DFT results

When double perovskite Sr$_2$CuWO$_6$ is calculated with GGA-PBEsol, the D(E) averaged from about 0.2 eV below to about 0.2 eV above E$_F$ is 0.303 states/eV per atom. When Co$_3$AsO$_8$ [R$\bar{3}$m] (at 5 GPa) is calculated with PET-OMat-S (machine-learned potential), the volume per atom is 10 A^3/atom. When ordered Cu$_2$Zn$_{0.5}$Hg$_{0.5}$GeSSe$_3$ [Cm] (+3% biaxial strain in the (001) plane) is calculated with r²SCAN, the E$_{strained}$ − E$_{unstrained}$ is 13.64 meV per atom and the average in-plane stress (σ$_{xx}$ + σ$_{yy}$)/2 (tensile > 0) is 3.398 GPa. We ran HSE on V3CuN [Pm-3m] and found that its lowest q = 0 optical phonon frequency ν$_{opt}$ (minus sign if imaginary) is 188.2 cm^-1. We ran GGA-PBEsol on Ca$_2$MgNi$_4$Al$_3$ [P$\bar{4}$m2] and found that its volume per atom is 17 A^3/atom. We ran GGA-PBEsol on Pb$_3$Sn$_2$HgTe$_6$ [C2/m] (remark: without LO-TO splitting) and found that its highest-frequency Γ mode without LO–TO splitting is 112 cm^-1. We ran GGA-PBEsol on Fe$_3$Ni [Cmmm] and found that its volume per atom is 11 A^3/atom. When Y$_2$W [I4/mmm] is calculated with HSE03, the volume per atom is 27 A^3/atom.